Within r2SCAN+rVV10 with HSE06 band edges, Fd-3m Si(100) on P63mc ZnO(11-20) is found to have a ΔE_v (Si relative to ZnO) of 2.27 eV and a ΔE_c (Si relative to ZnO) of 0.865 eV. Measurements on the interface of ZnO with Si find a valence band offset of 3.37 eV (Si's edge is the higher, film, B-doped hydrogenated microcrystalline Si on Al-doped ZnO, corrected for band bending, hard X-ray photoelectron spectroscopy). B6P(10-11)/AlSb(110) was studied in r2SCAN+rVV10 with HSE06 band edges, where its ΔE_v (B6P relative to AlSb) equals -1.32 eV and its ΔE_c (B6P relative to AlSb) equals 0.327 eV. Li2O(111)/InP(111)A, coincidence cell 2 was studied in r2SCAN+rVV10 with HSE06 band edges, where its ΔE_v (Li2O relative to InP) equals -1.71 eV and its ΔE_c (Li2O relative to InP) equals 3.57 eV. GaS(0001)/Ba2OTe(001) was studied in r2SCAN+rVV10 with HSE06 band edges, where its ΔE_v (GaS relative to Ba2OTe) equals -1.47 eV and its ΔE_c (GaS relative to Ba2OTe) equals -1.61 eV. MgGeP2(110)/P(010) was studied in r2SCAN+rVV10 with HSE06 band edges, where its ΔE_v (MgGeP2 relative to P) equals -1.03 eV and its ΔE_c (MgGeP2 relative to P) equals 0.658 eV. MoSe2(0001)/GaAs(100), coincidence cell 2 was studied in r2SCAN+rVV10 with HSE06 band edges, where its ΔE_v (MoSe2 relative to GaAs) equals -0.799 eV and its ΔE_c (MoSe2 relative to GaAs) equals -0.703 eV. cubic GaN(100)/K2HgO2(001) was studied in r2SCAN+rVV10 with HSE06 band edges, where its ΔE_v (GaN relative to K2HgO2) equals 1.93 eV and its ΔE_c (GaN relative to K2HgO2) equals 1.65 eV. Within r2SCAN+rVV10 with HSE06 band edges, TiO2(100) (P42/mnm)/KN3(101) is found to have a ΔE_v (TiO2 relative to KN3) of -0.949 eV and a ΔE_c (TiO2 relative to KN3) of -3.09 eV.